Simulation summary

| compound | system | functional | remark | result |
|---|---|---|---|---|
| zinc-blende silicon carbide | W_i center | r²SCAN with HSE06 band edges | a lower state may be missing; spin-orbit coupling matters here, and is left out; less sure for a partly filled d or f shell; an unsure finite-size correction | (3+/4+) thermodynamic transition level above the valence band edge 0.40 eV; (3+/4+) thermodynamic transition level below the conduction band edge 1.83 eV; (2+/3+) thermodynamic transition level above the valence band edge 0.78 eV; (2+/3+) thermodynamic transition level below the conduction band edge 1.45 eV |
| layered hexagonal (held flat) AlN with Gd on 8.33% of the cation sites | stress-free, one quasi-random Al44Gd4N48 cell | r²SCAN+rVV10 | - | effective coordination number of Al 4.4; mean bond length around Al 1.952 Å; effective coordination number of Gd 4.9; mean bond length around Gd 2.233 Å; effective coordination number of N 4.3; mean bond length around N 1.961 Å |